First-principles data

| Crystal | System | Method | Remark | Zn 1s binding energy shift in the initial-state approximation, relative to the Zn mean in the pristine film [eV] | Zn 1s binding energy shift in the initial-state approximation, relative to the same atom without the defect [eV] |
|---|---|---|---|---|---|
| InGaZnO₄ with an amorphous structure | Zn atom (bonded to 5 O; 3.65 Å from the defect) at interstitial H (charge +1; as a hydroxyl; nearest metals Ga at 2.4 Å, In at 2.6 Å, Ga at 2.8 Å, Ga at 2.9 Å and Zn at 3.0 Å) | DFT-r2SCAN | not checked against measurements; a learned potential made the glass; includes a lasting rearrangement of the glass; without the cell's charged background, about 0.2 eV higher per unit of positive charge; with the core hole its sign may differ | 0.12 | 0.09 |